We ran SevenNet-0 (machine-learned potential) on the (001) surface of RuNiGeSi in P21/m (6.5 Å film) and found that its surface energy is 1.0 J/m^2. When a 2D slab of GaInSe$_{2}$ in Cm (3 monolayers) is calculated with DFT-LDA, the IP is 5.4 eV. When LiMgP(10$\bar{1}$0) in P$\bar{6}$2m (5.7 Å slab) is calculated with DFT (PBE), the IP is 3.9 eV. We ran DFT-LDA on TaNb4VN6 in P-6 and found that its E$_{f}$ is -1.5 eV atom⁻¹. When NbTaHfC$_{3}$ in Imm2 is calculated with r2SCAN meta-GGA, the E$_{f}$ is -0.9 eV atom⁻¹. When NiPt$_{2}$CoSi$_{2}$(11$\bar{2}$0) in R3m (7.7 Å slab) is calculated with DFT (PBEsol), the average nearest-neighbor distance ⟨d$_{NN}$⟩ is 2.276 Å, the distance between the top and bottom atomic planes of the slab is 5.757 Å and the shortest nearest-neighbor distance is 2.223 Å. We ran DFT (PBEsol) on Ga$_{2}$In$_{2}$PAs$_{3}$(0 1 0) in Cm (10.3 Å slab) and found that its IP is 5.0 eV. We ran DFT (PBE) on a neutral Li antisite on the Na site in Ta$_{2}$LiNaO$_{6}$ in R3 (relative to the pure elements, supercell of 40 atoms) and found that its formation energy is -0.2 eV. When a 2D slab of indium monoselenide in R3m (3 monolayers) is calculated with PBE+D3(BJ), the reciprocal of the direction-averaged inverse hole effective mass is 1.518 m0. We ran DFT (PBEsol) on Ni$_{2}$MnGe$_{2}$ in Cmcm and found that its DOS near E$_{F}$ (about ±0.2 eV) is 0.439 states/eV per atom, its spin polarisation near the Fermi level is 6.62 % and its maximum spin magnetic moment on a single atom is 3.440 μ_B. When Ga$_{2}$InSb$_{3}$(1 0 0) in I$\bar{4}$m2 (8.9 Å slab) is calculated with PBEsol+D3(BJ), the IP is 4.4 eV. When SnNiLaH$_{2}$ in P6$_{3}$/mmc is calculated with MACE-MPA-0 (machine-learned potential), the mean atomic volume is 15 Å^3/atom.